First-principles data

formula; symmetry; functional; remark; highest zone-center phonon [cm⁻¹]
Cr2Pt6B; #225; MACE-MPA-0 (machine-learned potential); without LO-TO splitting; 605
Cr5Al; #65; DFT (PBEsol); "doubtful; without LO-TO splitting"; 446
In3Al2As4Sb; Imm2; PET-OMAD-S (machine-learned potential); without LO-TO splitting; 341
CaCu2Al; #194; PET-OMAD-S (machine-learned potential); without LO-TO splitting; 337
BaSe2S; #113; SevenNet-l3i5 (machine-learned potential); without LO-TO splitting; 297
Ag2SbTe2Se; #36; r2SCAN meta-GGA; without LO-TO splitting; 215
Pd5Au; #12; EAM (force field); without LO-TO splitting; 200
Mg2YAg; #216; SevenNet-0 (machine-learned potential); without LO-TO splitting; 209